Computed values

Within r2SCAN+rVV10, the band of the O-H stretch of hydrogen-bonded OH bonded to Si (one mode per cell) at the reacting site after the step O-MoOCl3* + NH3 → O-MoOCl2(NH2)* + HCl (earlier: MoOCl4 binds at O-H and loses Cl as HCl) on alpha-cristobalite SiO2 (101) surface carrying 4.9 × 10¹⁴ single silanols/cm² (computational cell 1.6 nm² in area) (remark: such values missed their lab check in r2SCAN+rVV10; the product may have lower forms) is found to have a harmonic vibrational wavenumber ν̃ of 3461 cm^-1 and a harmonic band position after H → D exchange of 2522 cm^-1.